Computed values

Q: What does SevenNet-0+D3(BJ) (machine-learned potential) give for a (010) slab of monoclinic Ba2BiSbO6 (t_film = 6.0 Å)?
A: The specific surface energy is 0.95 J m-2.

Task: estimate the PET-OMat-S (machine-learned potential) result for a (010) slab of Cu2 S1 Se3 Si1 Zn1 (Cm) (t_film = 11.5 Å).
Answer: specific surface energy 0.43 J m-2

Q: What does HSE06 give for a (100) slab of Pb1 Te2 (I4/mcm) (t_film = 10.3 Å) (remark: doubtful: it includes the strain energy of another functional's geometry)?
A: The specific surface energy is 0.26 J m-2.

Task: estimate the PET-OMat-S (machine-learned potential) result for a (11-20) slab of C1 Ga1 Ti6 (R-3) (t_film = 7.7 Å).
Answer: specific surface energy 1.82 J m-2

Task: estimate the PET-OMat-S (machine-learned potential) result for a (001) slab of Ga5 Ir6 Ni1 (Immm) (t_film = 12.7 Å).
Answer: specific surface energy 1.31 J m-2

Task: estimate the HSE06 result for a (110) slab of Ag5 Sc4 Zr1 (P4/mmm) (t_film = 7.1 Å) (remark: doubtful: it includes the strain energy of another functional's geometry).
Answer: specific surface energy 1.28 J m-2

Task: estimate the AM05 result for a (11-20) slab of Ge1 Ni3 Pd1 Si1 (P3m1) (t_film = 7.9 Å) (remark: doubtful: it includes the strain energy of another functional's geometry).
Answer: specific surface energy 1.81 J m-2

Task: estimate the HSE06 result for a (010) slab of C4 Hf1 Mo1 Ta2 (C2/m) (t_film = 7.9 Å) (remark: doubtful: it includes the strain energy of another functional's geometry).
Answer: specific surface energy 3.43 J m-2

Task: estimate the HSE06 result for a (11-20) slab of Fe1 I1 O6 Rb1 (P312) (t_film = 10.1 Å).
Answer: specific surface energy 0.63 J m-2

Task: estimate the r2SCAN+SOC result for a (11-20) slab of C2 Ge1 Nb4 Sb1 (P-6m2) (t_film = 4.9 Å) (remark: doubtful: it includes the strain energy of another functional's geometry).
Answer: specific surface energy 2.02 J m-2

Task: estimate the HSE06 result for a (100) slab of Al1 Au2 (Pnma) (t_film = 13.6 Å) (remark: doubtful: it includes the strain energy of another functional's geometry).
Answer: specific surface energy 1.21 J m-2

Task: estimate the LDA result for a (100) slab of Ag1 Pt1 Sc1 (P4/nmm) (t_film = 8.7 Å) (remark: doubtful: it includes the strain energy of another functional's geometry).
Answer: specific surface energy 1.79 J m-2

Task: estimate the PET-OMat-S (machine-learned potential) result for a (110) slab of Ca2 In3 Pd2 (C2/m) (t_film = 8.0 Å).
Answer: specific surface energy 0.84 J m-2

Task: estimate the r2SCAN result for the (10-10) surface of LaNiIn (P-62m) (6.4 Å film).
Answer: specific surface energy 1.13 J m-2

Task: estimate the MACE-MPA-0 (machine-learned potential) result for the (001) surface of BaPdZn2 (Cmcm) (7.6 Å film).
Answer: specific surface energy 0.67 J m-2

Task: estimate the SevenNet-0 (machine-learned potential) result for a (010) slab of Sc3 Se1 Te1 (P2_1/m) (t_film = 5.8 Å) (remark: doubtful: the cell's symmetry or starting geometry may have kept it from a lower structure).
Answer: specific surface energy 0.76 J m-2

Task: estimate the vdW-DF2 result for a (10-10) slab of Ga1 Ni1 Zr1 (P-62m) (t_film = 17.7 Å) (remark: doubtful: it includes the strain energy of another functional's geometry).
Answer: specific surface energy 1.61 J m-2

Q: What does PBEsol give for a (010) slab of Al6 Nb1 Ti1 (C2/m) (t_film = 3.8 Å)?
A: The specific surface energy is 2.06 J m-2.

Task: estimate the r2SCAN result for the (110) surface of Mg3ZnAl (C2/m) (8.3 Å film).
Answer: specific surface energy 0.80 J m-2

Task: estimate the LDA result for the (001) surface of Ba2ScO4 (I4/mmm) (19.8 Å film) (remark: doubtful: it includes the strain energy of another functional's geometry).
Answer: specific surface energy 0.63 J m-2

Q: What does r2SCAN give for a (100) slab of Al1 B5 N6 (C2) (t_film = 4.0 Å)?
A: The specific surface energy is 2.59 J m-2.

Q: What does rigid-ion Morse (force field) give for a (001) slab of Mg1 O5 Si2 (Cmcm) (t_film = 14.4 Å)?
A: The specific surface energy is 1.08 J m-2.

Q: What does PET-OMat-S (machine-learned potential) give for the (010) surface of Co5Pt6Cu (Cmmm) (17.1 Å film)?
A: The specific surface energy is 2.23 J m-2.

Task: estimate the HSE06 result for a (010) slab of Pd1 Sn1 Zr1 (Pnma) (t_film = 6.8 Å) (remark: doubtful: it includes the strain energy of another functional's geometry).
Answer: specific surface energy 1.59 J m-2